Calculated properties

Compound  Space group  Case  Method  NQCC of ¹¹⁵In [MHz]  Spin density integrated over the atom's Voronoi cell [electrons]
bixbyite In2O3  Ia-3  N on O's site next to Sn on In's site, charge +1, spin 1/2, on the In site with 6 O at a mean 2.18 Å, about C1 symmetry, nucleus: In with 5 O at 2.16 to 2.23 Å and 1 N at 2.17 Å, 2.17 Å from the atom with the most spin  PBEsol on HSE06 geometries  -145  -0.005